the barium manganese technetium oxide Ba₂MnTcO₆ (P3̄m1, #164) was studied in r2SCAN+U, where its enthalpy of formation equals -2.50 eV per atom.

TlAgSe (P4/nmm) (no spin) was studied in PBE, where its enthalpy of formation equals -0.25 eV per atom. Experiment gives TlAgSe (phase not stated) a formation enthalpy of -74.3 kJ/mol, or -0.257 eV/atom (298 K, EMF).

the thallium bismuth oxide TlBiO₂ (P4mm, #99) was studied in HSE06+D3, where its enthalpy of formation equals -0.89 eV per atom.

ScAlO3 (R3c) was studied in HSE06, where its enthalpy of formation equals -3.39 eV per atom.